Computed values

amorphous Ga-Zn mixed oxide with a molar Ga-to-Zn ratio of 2:1, O atom (bonded to 2 Ga and 1 Zn; 3.32 Å from the defect) at an O vacancy holding two H (charge +2; as one H on metal and a hydroxyl; the missing O was bonded to 2 Ga and 2 Zn; nearest metals Ga at 1.7 Å, Ga at 2.3 Å, Zn at 2.4 Å, Zn at 2.5 Å and Ga at 3.5 Å) by HSE06 on r2SCAN geometries (remark: such values missed their lab check; a learned potential made the glass) => C_Q (e²qQ/h) of ¹⁷O 5.81 MHz